Computed values

Pd$_{2}$KCs$_{3}$Cl$_{8}$ [#69] / DFT (PBEsol) / energy relative to the composition-weighted average of Cs$_{2}$PdCl$_{4}$ and K$_{2}$PdCl$_{4}$ in their P4/mmm forms: 5.024 meV/atom
PdKCsCl$_{4}$ [#74] / DFT (r2SCAN) (remark: doubtful: it includes the strain energy of another functional's geometry) / energy relative to the composition-weighted average of Cs$_{2}$PdCl$_{4}$ and K$_{2}$PdCl$_{4}$ in their P4/mmm forms: 10.90 meV/atom